Relaxed structures from a DFT study of the aqueous cleavage of the Zr-O bond of Zr(OSiH3)2(OH)-OSiH3 (a cluster model of a silicate of Zr) by acid hydrolysis with H3O⁺; 3 further explicit waters, hydrolysis

They can include metastable forms and fragments. Learned potentials proposed many of the starting structures.

The reactants' complex (19 H, 8 O, 3 Si and 1 Zr atoms, charge +1, singlet), relaxed in B3LYP-D4 in a continuum of water:
31
pbc="F F F"
O -1.849 0.973 0.383
Zr -0.035 -0.021 -0.628
O 0.408 1.779 -1.327
Si 0.589 3.395 -1.463
O 1.614 -1.038 -1.058
Si 2.767 -2.185 -0.932
O -1.291 -0.734 -1.986
Si -2.591 -1.399 -2.714
O 1.058 -1.795 2.712
O -0.745 -1.76 0.703
O -0.707 2.555 2.258
O 0.937 0.57 1.347
H -1.613 1.604 1.11
H 1.988 3.728 -1.839
H -0.321 3.934 -2.507
H 0.277 4.069 -0.173
H 2.378 -3.404 -1.689
H 2.976 -2.566 0.491
H 4.056 -1.683 -1.477
H -2.27 -1.742 -4.124
H -3.737 -0.451 -2.708
H -3.005 -2.641 -2.009
H 1.861 -2.32 2.559
H -2.541 0.391 0.734
H 0.834 -1.921 3.648
H -0.161 -1.954 1.481
H -0.916 -2.605 0.257
H -1.021 2.641 3.172
H -0.49 3.456 1.967
H 1.074 -0.172 1.983
H 0.472 1.295 1.829

The products' complex (19 H, 8 O, 3 Si and 1 Zr atoms, charge +1, singlet), relaxed in B3LYP-D4 in a continuum of water:
31
pbc="F F F"
O -0.301 -0.711 0.847
Zr 1.316 -0.356 -0.73
O 2.653 0.263 0.599
Si 3.342 0.876 1.944
O 1.603 -2.316 -0.626
Si 1.486 -3.933 -0.465
O -1.973 1.415 0.69
Si -2.732 2.33 1.861
O -3.043 0.229 -1.427
O 0.401 1.759 -0.592
O -0.535 -0.623 -2.051
O 2.264 0.083 -2.41
H -0.989 -0.008 0.949
H 2.669 2.14 2.347
H 3.241 -0.089 3.072
H 4.779 1.165 1.7
H 2.634 -4.462 0.319
H 0.228 -4.299 0.239
H 1.485 -4.593 -1.798
H -3.333 3.543 1.256
H -3.789 1.534 2.529
H -1.674 2.701 2.824
H -3.689 -0.474 -1.245
H -0.764 -1.564 0.852
H -3.452 0.783 -2.113
H -2.497 1.044 -0.075
H 0.969 2.441 -0.199
H -0.42 -0.445 -2.998
H -1.454 -0.331 -1.819
H 2.047 0.08 -3.352
H -0.471 1.818 -0.127
